crystal; symmetry; theory; interband imaginary permittivity ε″ at 0.5 eV; interband imaginary permittivity ε″ at 0.75 eV; interband imaginary permittivity ε″ at 1 eV; interband imaginary permittivity ε″ at 1.25 eV; interband imaginary permittivity ε″ at 1.5 eV; interband imaginary permittivity ε″ at 2 eV
ScHf4N4; I4/m; r²SCAN; 66; 45; 35; 29; 22; 21